{"formula": "cubic aluminum arsenide (100) covered by cubic scandium trialuminide (100), coincidence cell 2", "xc": "r²SCAN+rVV10", "minimum interfacial distance [Å]": 2.75, "interfacial dipole energy [eV]": -1.18}
{"formula": "palladium in silver at 800 K", "xc": "r2SCAN meta-GGA", "free energy of grain boundary segregation [eV]": -0.033, "solute segregation energy at the strongest trapping site [eV]": -0.025, "misfit volume ΔV [Å^3]": -3.04}
{"formula": "monolayer GeSe on Au(111)", "xc": "r²SCAN+rVV10 with HSE06 band edges", "remark": "this method failed a lab check: a barrier's change between two contacts, against spectra", "n-SBH [eV]": 1.17, "p-SBH [eV]": 0.700}
{"formula": "cubic cesium hydride (100) covered by cubic boron arsenide (100), coincidence cell 2", "xc": "r²SCAN+rVV10", "work of separation W_sep [J/m²]": 0.704, "minimum interfacial distance [Å]": 1.53, "interfacial dipole energy [eV]": 2.06}
{"formula": "orthorhombic aluminum tetraoxycarbide (110) covered by orthorhombic SrCaSi(100)", "xc": "r²SCAN+rVV10", "work of separation W_sep [J/m²]": 1.73, "minimum interfacial distance [Å]": 2.22, "interfacial dipole energy [eV]": -1.68}
{"formula": "copper(001) on a lanthanum oxybromide (001) (matlockite type) substrate", "xc": "r²SCAN+rVV10", "interface spacing [Å]": 2.68}
{"formula": "orthorhombic Ba2ZnBi2(011) covered by fluorite-type dysprosium dihydride (110)", "xc": "r²SCAN+rVV10", "minimum interfacial distance [Å]": 2.45, "interfacial dipole energy [eV]": -1.31}
{"formula": "trigonal lanthanum oxyselenide (01-11) covered by C49 zirconium disilicide (010)", "xc": "r²SCAN+rVV10", "minimum interfacial distance [Å]": 2.19, "interfacial dipole energy [eV]": 1.67}
{"formula": "Im-3m Na(110) on Imma Zn2SnO4(010) [spinel (110)]", "xc": "r²SCAN+rVV10", "minimum interfacial distance [Å]": 2.17, "interfacial dipole energy [eV]": -1.49}
{"formula": "I4/m Zr5Te4(100) on F-43m ThNiSn(110)", "xc": "r²SCAN+rVV10 with HSE06 band edges", "remark": "this method failed a lab check: a barrier's change between two metals on one substrate", "n-SBH [eV]": 0.00452, "p-SBH [eV]": 0.227}
{"formula": "Ge/In0.125Al0.875P0.8125Sb0.1875 on GaAs(110)", "xc": "HSE06 with spin–orbit coupling", "valence band offset of Ge with respect to In0.125Al0.875P0.8125Sb0.1875 [eV]": 1.10, "computed band gap Eg of Ge [eV]": 0.711, "computed band gap Eg of In0.125Al0.875P0.8125Sb0.1875 [eV]": 1.74}
{"formula": "Pnma SrRuO3(100) on Pm-3m ScPt(110)", "xc": "r²SCAN+rVV10", "work of separation W_sep [J/m²]": 3.09, "minimum interfacial distance [Å]": 1.88, "work function difference (SrRuO3 minus ScPt) [eV]": 1.19}
{"formula": "cubic beryllium sulfide (110)/orthorhombic strontium zirconate (001) heterojunction", "xc": "r²SCAN+rVV10 with HSE06 band edges", "valence band offset of BeS with respect to SrZrO3 [eV]": 2.60, "conduction band offset of BeS with respect to SrZrO3 [eV]": 1.37}
{"formula": "orthorhombic perovskite sodium magnesium fluoride (101) covered by cubic ruthenium disulfide (100)", "xc": "r²SCAN+rVV10", "work of separation W_sep [J/m²]": 0.663, "minimum interfacial distance [Å]": 2.59, "interfacial dipole energy [eV]": 0.0480}
{"formula": "MoCoB", "sg": "Pnma", "xc": "r2SCAN meta-GGA", "E_f [eV atom⁻¹]": -0.38}
{"formula": "rhombohedral KSmS2(10-14) covered by cubic cobalt aluminide (110)", "xc": "r²SCAN+rVV10", "minimum interfacial distance [Å]": 2.34, "interfacial dipole energy [eV]": 2.30}
{"formula": "NaCl-type sodium hydride (100)/cubic potassium chloride (100) heterojunction", "xc": "r²SCAN+rVV10 with HSE06 band edges", "valence band offset of NaH with respect to KCl [eV]": 2.58, "conduction band offset of NaH with respect to KCl [eV]": 0.884}
{"formula": "rhombohedral Bi2Te2S(0001) covered by trigonal titanium diselenide (0001)", "xc": "r²SCAN+rVV10", "minimum interfacial distance [Å]": 3.53, "interfacial dipole energy [eV]": 0.369}
{"formula": "Im-3m Mo(110) on F-43m AlSb(110)", "xc": "r²SCAN+rVV10", "remark": "this method failed a lab check: work of separation", "work of separation W_sep [J/m²]": 2.47}
{"formula": "P2/c NiWO4(010) on P2/c ZnWO4(010)", "xc": "r²SCAN+rVV10 with HSE06 band edges", "valence band offset of NiWO4 with respect to ZnWO4 [eV]": 0.818, "conduction band offset of NiWO4 with respect to ZnWO4 [eV]": 0.357}
{"formula": "ZrSSe on PtTeS", "xc": "r²SCAN+rVV10", "interface binding energy [meV/Å^2]": 14.7, "interlayer separation [Å]": 3.31, "interface dipole potential step [eV]": -0.0811}
{"formula": "orthorhombic AuSn4(001) covered by orthorhombic Ag3Sn(001)", "xc": "r²SCAN+rVV10", "work of separation W_sep [J/m²]": 1.10, "minimum interfacial distance [Å]": 2.78, "work function difference (Ag3Sn minus AuSn4) [eV]": 0.156}
{"formula": "zircon-type yttrium orthovanadate (110) contacted by rock-salt gadolinium antimonide (100)", "xc": "r²SCAN+rVV10 with HSE06 band edges", "remark": "this method failed a lab check: a barrier's change between two metals on one substrate; 4f levels left out", "n-SBH [eV]": 0.405, "p-SBH [eV]": 4.05}
{"formula": "lanthanum/SiGe(100) interface", "xc": "r2SCAN meta-GGA", "interfacial energy [J/m²]": -2.47}
{"formula": "trigonal CaZn2P2(0001) covered by wurtz-stannite AgCd2GaS4(010)", "xc": "r²SCAN+rVV10", "work of separation W_sep [J/m²]": 0.918, "minimum interfacial distance [Å]": 2.35, "interfacial dipole energy [eV]": 0.747}
{"formula": "orthorhombic barium titanate (010)/cubic barium stannate (110) heterojunction, coincidence cell 2", "xc": "r²SCAN+rVV10 with HSE06 band edges", "valence band offset of BaTiO3 with respect to BaSnO3 [eV]": 0.250, "conduction band offset of BaTiO3 with respect to BaSnO3 [eV]": 1.18}
{"formula": "P63/mmc GaSe(0001) on Cmcm Ta3N5(001)", "xc": "r²SCAN+rVV10", "work of separation W_sep [J/m²]": 0.425, "minimum interfacial distance [Å]": 2.98, "interfacial dipole energy [eV]": -0.493}
{"formula": "monoclinic Mg3P2O8(011) covered by fcc gold(111)", "xc": "r²SCAN+rVV10", "remark": "this method failed a lab check: work of separation", "work of separation W_sep [J/m²]": 0.382}
{"formula": "MoSeS on PtSe2", "xc": "r²SCAN+rVV10 with HSE06 band edges", "conduction band offset of MoSeS with respect to PtSe2 [eV]": -0.226}
{"formula": "I4/mmm Rb2HgO2(101) on P63/mmc Li3P(10-10), fit 2", "xc": "r²SCAN+rVV10 with HSE06 band edges", "valence band offset of Rb2HgO2 with respect to Li3P [eV]": -1.89, "conduction band offset of Rb2HgO2 with respect to Li3P [eV]": 0.214}
{"formula": "ruthenium aluminide (110) on a niobium carbide (110) (rock salt type) substrate", "xc": "r²SCAN+rVV10", "work of separation W_sep [J/m²]": 4.14, "Wad (capped at 2γ_metal) [J/m²]": 4.14, "contact angle [deg]": 57.7, "interface spacing [Å]": 1.82}
{"formula": "hexagonal molybdenum disulfide (0001)/stannite Cu2CdGeTe4(103) heterojunction", "xc": "r²SCAN+rVV10 with HSE06 band edges", "valence band offset of MoS2 with respect to Cu2CdGeTe4 [eV]": -0.840, "conduction band offset of MoS2 with respect to Cu2CdGeTe4 [eV]": 0.0807}